DFT results

HfZrO4 (Pc), Al on Hf's site next to W on Hf's site, polar orthorhombic phase, Hf and Zr in alternate (001) planes, charge 0, spin 1/2, about C1 symmetry, nucleus: Al with 6 O at 1.89 to 2.13 Å, part of the defect, 3.76 Å from the atom with the most spin | PBEsol on HSE06 geometries (remark: the isotropic part lacks core polarization) | a_iso(²⁷Al) -0.35 MHz | axial part b of the aluminum-27 hyperfine interaction (A∥ = A_iso + 2b) 0.35 MHz
amorphous SiOCN with 11% H (modelled as Si40O40N18C10H14), reaction Si-O + H2S → Si-SH + H-O of one molecule with one Si-O bond, at one 1.63 Å bond picked for a low transition state, with the attacked Si bonded to 4 O, and the leaving O to 2 Si at an angle of 156° to the bond | transition-state theory on r²SCAN+rVV10 (remark: not checked against measurements; the glass is a bond-switching model; no tunnelling or back reaction) | pre-exponential factor including the ZPE term at 25 °C (log10 of the value in s⁻¹) 10.8 | decadic logarithm of the rate coefficient in s⁻¹ for a molecule in the site neighbouring the bond at 400 °C -1.2 | reaction rate per bond at 400 °C in equilibrium with a gas reservoir at 1 bar (log10 of the value in s⁻¹) -3.0 | pre-exponential factor including the ZPE term at 400 °C (log10 of the value in s⁻¹) 10.4 | decadic logarithm of the rate coefficient in s⁻¹ for a molecule in the site neighbouring the bond at 900 °C 3.6 | reaction rate per bond at 900 °C in equilibrium with a gas reservoir at 1 bar (log10 of the value in s⁻¹) 0.5
hexagonal S2 W1 (#194), 2H, (0001)[1-100] shear, all other stress components relaxed | r²SCAN+rVV10 | d_min(W–S) at peak stress (neighbor pairs of the unstrained lattice) 2.4 Å | d_max(W–S) at peak stress over pairs that are neighbors at zero strain 2.41 Å
SiF on the Si-terminated tetragonal WSi2(112) surface at an initial O coverage of 12.1 atoms/nm², 1.24 nm² of surface per periodic cell | r²SCAN+rVV10//rev-vdW-DF2 (remark: the same calculation in rev-vdW-DF2 missed its lab check on clean surfaces; the surface itself rearranges; the layer rearranges into a higher form than its reference, and a lower one may exist; an adsorbed state may be short-lived; may include a further rebuilding of the surface) | formation energy taking HF(g), SiH4(g) and H2(g) as reference states -1.14 eV | adsorption energy relative to that on the clean surface (positive = destabilized) 0.26 eV
amorphous In-Ga-Zn-O (In:Ga:Zn = 4:1:1), O atom (bonded to 3 In and 1 Ga; 3.29 Å from the defect) at an O vacancy holding one H (charge +1; as H on metal; the missing O was bonded to 3 In and 1 Zn; nearest metals In at 2.2 Å, In at 2.3 Å, Zn at 2.5 Å, In at 2.6 Å and Ga at 3.3 Å) | r2SCAN (remark: not checked against measurements; a learned potential made the glass; without the cell's charged background, about 0.2 eV higher per unit of positive charge; with the core hole its sign may differ) | initial-state contribution to the O 1s binding energy shift from the average over O atoms in the defect-free film -0.22 eV | initial-state O 1s core-level binding energy shift relative to the same atom in the defect-free structure 0.12 eV
clean C54-TiSi2(001), surface Ti atom (bonded to 8 Si, and to N of the adsorbate; 0.1 Å above the adsorbate-free surface's top heavy atom; one of 2 alike) beside intact adsorbed Ti(NMe2)4, θ = 0.64 nm⁻² | RPBE ΔSCF on r²SCAN+rVV10 geometries (remark: its lab check passed, but had no case like this; the thin slab distorts; the surface is metastable, as it has a lower form; partly dissociated, with a bond stretched by over 18%) | titanium 2p3/2 core-electron binding energy shift (ΔCEBE) from the same level in the substrate 0.76 eV
wurtzite ZnO with Ce on 2.08% of the cation sites and compensating vacancies on 2.08% of the cation sites, stress-free, one quasi-random Zn46CeO48 cell, lowest unconstrained path found for polarization reversal in 48 formula units | r²SCAN+rVV10 | transition-state cell volume normalised by the number of cation sites 23.97 Å3 | c/a ratio at the transition state 1.626 | calculated energy gap (at the transition state) 1.22 eV
bare monoclinic HfO2(001), surface Hf atom (bonded to 5 O, and to Cl of the adsorbate; 1.2 Å below the adsorbate-free surface's top heavy atom; one of 2 alike) beside reacted AlCl3 (split into AlCl2 (on Hf and O) and Cl (on Hf)), coverage 0.95 per nm² | r²SCAN+rVV10 (remark: the surface is metastable, as it has a lower form; other products may be lower) | smallest bonded Hf–O distance 1.91 Å | maximum bond distance r_max(Hf–O) 2.63 Å | distance from surface Hf to the bonded Cl atom of the adsorbate 2.53 Å
zincblende SiGe, zinc on the silicon site, an ordered alloy, charge -1, spin 1/2, about Cs symmetry, nucleus: Ge with 4 Si at 2.40 to 2.41 Å, 3.89 Å from the atom with the most spin, mean of 2 alike | PBEsol on HSE06 geometries (remark: probably depends on the cell's size; the isotropic part lacks core polarization) | isotropic ⁷³Ge hyperfine constant -3.35 MHz | ⁷³Ge anisotropic hf coupling A_aniso (A∥ = A_iso + 2A_aniso) -1.57 MHz
amorphous Ga-Zn mixed oxide with a molar Ga-to-Zn ratio of 5:1, O atom (bonded to 2 Ga and 2 Zn at 1.85 to 2.48 Å), pristine, quenched model 6 | LAK on r²SCAN geometries (remark: such values missed their lab check; a learned potential made the glass) | ¹⁷O quadrupole coupling C_Q (eQV_zz/h) 4.60 MHz
hexagonal B2 Ti1 (#191), lithium interstitial migration | optB86b-vdW on r²SCAN geometries (remark: not checked against measurements; may not be converged with the cell's size) | highest saddle-point energy along the Li diffusion path relative to bulk Li 6.54 eV
P substituting for Si at the coincidence interface of C54 TiSi2(001) with Ta-terminated WC-type TaN(0001), one solute atom per 1.38 nm², matched at 7:19 surface cells, rotated by 4.2°, TaN strained by -1.2% and -1.8%, with a the shortest axis and c the longest | RPBE (remark: the same calculation in r2SCAN missed its lab check; an idealized interface, with no sites tried inside the TaN; the conductor would break within itself first) | Rice-Wang change in cleavage work per impurity atom (negative when embrittling), impurity left on the TaN side of the cleaved interface -0.90 eV
amorphous In-Ga-Zn-O (In:Ga:Zn = 2:3:1), O atom (of a hydroxyl; neighbours In at 2.15 Å (which has 6 O), In at 2.24 Å (6 O), In at 2.39 Å (5 O); H at 0.981 Å; 0.98 Å from the defect) at interstitial H (charge +1; as a hydroxyl; nearest metals Ga at 2.6 Å, In at 2.6 Å, Ga at 2.7 Å, In at 2.8 Å and In at 3.0 Å), spectral broadening 1 eV, measured ZnO peak used as the energy calibration standard | r²SCAN with half a core hole (remark: not checked against measurements; a learned potential made the glass) | oxygen K-edge photoabsorption cross section at peak 1 of 2 0.65 Mb | peak absorption cross section at the oxygen K edge (2nd peak out of 2) 1.37 Mb
amorphous In-Ga-Zn-O (In:Ga:Zn = 1:3:6), O atom (bonded to 3 Zn; to 1 Ga and 3 Zn without the defect; 2.45 Å from the defect) at interstitial H (charge -1; as a hydroxyl; nearest metals Zn at 2.2 Å, Zn at 2.4 Å, Ga at 2.4 Å, Zn at 2.7 Å and Zn at 2.8 Å) | LAK on r²SCAN geometries (remark: such values missed their lab check; a learned potential made the glass; metals trap two of the electrons, and in HSE06 such forms are almost never as stable as charge +1; includes a lasting rearrangement of the glass) | ¹⁷O quadrupole coupling C_Q (eQV_zz/h) 4.44 MHz
Ga(OH)2(H2O)-OGa(OH)2(H2O) + 2 HF reaction (aqueous, Ga-O cleavage, Ga2O3 cluster model), route starting with metal binding of the new group, in 1 M pre-associated etchant with 3 extra explicit solvent waters | ωB97M-V/SMD//B3LYP-D4 (remark: this method missed its lab check; includes the metal's uptake of water; the metal may hold too few waters; forms with a further bridge, which can be much lower, were left out) | Gibbs energy ΔG of the post-reactive complex relative to the reactants at infinite separation (25 °C) -50.2 kJ mol⁻¹
amorphous Ta2O5 with 4.7 OH groups/nm², surface O atom (bonded to Ta, and to Ta of the adsorbate; 0.8 Å below the adsorbate-free surface's top heavy atom) beside the adsorbed product of the step O-H* + O-Ta(NtBu)(NEt2)2* → (O)2Ta(NtBu)(NEt2)* + HNEt2 (earlier: Ta(NtBu)(NEt2)3 binds at O-H and loses NEt2 as HNEt2), θ = 0.79 nm⁻² | HSE06 ΔSCF on r²SCAN+rVV10 geometries (remark: its lab check passed, but had no case like this; one small patch, and a learned potential made the glass; the surface is metastable, as it has a lower form; the product may have lower forms) | O 1s core-level binding energy (CLBE, from the surface's pre-adsorption vacuum level, aligned to one measured peak) 535.44 eV | oxygen 1s core-electron binding energy shift (ΔCEBE) from the same level in the substrate 0.12 eV
reaction Co(EtCp)2(g) + 14 H2O2(g) → Co(s) + 14 CO2(g) + 23 H2(g) | rev-vdW-DF2 (remark: this method missed its lab check, putting depositions too far uphill) | reaction energy (electronic) -34.94 eV | free energy change of the reaction at 200 °C, 1 bar of each gas -51.52 eV | free energy change of the reaction at 300 °C, 1 bar of each gas -54.07 eV | free energy change of the reaction at 400 °C, 1 bar of each gas -56.65 eV
monoclinic Ga2O3, zinc–lithium complex (Zn_Ga–Li_Ga), charge 0, spin 1/2, on the Ga site with 4 O at a mean 1.84 Å and the Ga site with 4 O at a mean 1.84 Å, about C1 symmetry, nucleus: Ga with 6 O at 1.96 to 2.09 Å, 3.28 Å from the atom with the most spin | PBEsol on HSE06 geometries (remark: the sign means little, as η is near 1) | e²qQ/h for ⁶⁹Ga -12.8 MHz
AlN(10-10) passivated with one NH2 group on every outermost Al and one H atom on every outermost N, band of the Al-N stretch of NH2 bonded to Al (the higher in wavenumber of 2 such; one mode per cell) at the reacting site before the step N-H* + HfCl4 → N-HfCl3* + HCl, cell covering 0.9 square nanometres | rev-vdW-DF2 (remark: not checked against measurements; less sure, as it couples to atoms that were held) | infrared band strength per cell for out-of-plane polarisation 62 km/mol
atomic N adsorbed on β-Si3N4(0001) with 6.0 Si-H and 6.0 NH per nm², θ = 0.67 nm⁻² | RPBE-D3//r²SCAN+rVV10 (remark: not checked against measurements; at best metastable, as a reacted form is lower in r2SCAN+rVV10; a bond of the surface opens) | adsorbate binding energy Eb (more negative = stronger binding) -1.98 eV | binding energy relative to ½ N2 (negative = more stable than ½ N2) 3.08 eV
zinc on the aluminum site near the interface of a-Al2O3 on a-InGaZn4O7, 1.9 Å from interface 2 in a-Al2O3, coordinated by 5 O | HISS (remark: one site in one model; a metastable level in HSE06; involves a charge at which the stack's own anions bond to each other; not converged with the cell's size; the same calculation in HSE06 missed its lab check) | Fermi level above the amorphous InGaZn4O7 VBM at which charge states +1 and 0 have equal formation energy 2.06 eV
an O vacancy holding one H in amorphous In-Ga oxide (In:Ga = 1:5), mean over 10 sites with 3 Ga around the site | HSE06 (remark: a learned potential made the glass; not checked against measurements) | ΔEr per H, empty vacancy (charge +2) + H2(g) → filled vacancy (charge +1), Fermi level at the conduction-band minimum, negative = exothermic -0.64 eV
O/W(110) (2×1), θ = 0.5 ML, threefold-hollow adsorption, recoil ejection of W from the surface, W launched straight out along the surface normal, E_recoil = 14.23 eV, 10×W-W + 2×W-O bonds, 1.14 Å under the highest atom, A = 1.13 nm², T = 0 K, one run | r²SCAN molecular dynamics | magnetisation integrated within the W's atomic spheres at t = 139.83 fs 4.14 Bohr magnetons | magnetisation integrated within the W's atomic spheres at t = 184.65 fs 4.37 Bohr magnetons | magnetisation integrated within the W's atomic spheres at t = 244.14 fs 4.49 Bohr magnetons | magnetisation integrated within the W's atomic spheres at t = 313.14 fs 4.52 Bohr magnetons
amorphous InGaZnO4 quenched at 3 K/ps, Zn atom (bonded to 5 O; 3.53 Å from the defect) at an O vacancy (charge +2; the missing O was bonded to 2 In and 1 Ga; nearest metals In at 2.0 Å, Ga at 2.1 Å, Ga at 2.5 Å, In at 2.7 Å and Ga at 3.3 Å) | LAK on r²SCAN geometries (remark: such values missed their lab check; a learned potential made the glass) | ⁶⁷Zn NMR quadrupolar coupling parameter C_Q 13.5 MHz